{"formula": "a Zn vacancy with added H near the interface of amorphous Al2O3 on amorphous InGaZn4O7", "case": "2.4 Å into the amorphous InGaZn4O7 from interface 1", "xc": "r²SCAN", "remark": "one site in one model; includes a wider rearrangement of the stack; not checked against measurements", "EB, positive when bound, relative to interstitial H 6.9 Å deep in amorphous InGaZn4O7, EF = E_VBM of amorphous InGaZn4O7 [eV]": 0.57, "binding energy relative to interstitial H 6.9 Å into amorphous InGaZn4O7, bound positive, midgap Fermi level of amorphous InGaZn4O7 [eV]": 0.47, "EB, positive when bound, relative to interstitial H 6.9 Å deep in amorphous InGaZn4O7, EF = E_CBM of amorphous InGaZn4O7 [eV]": 0.47}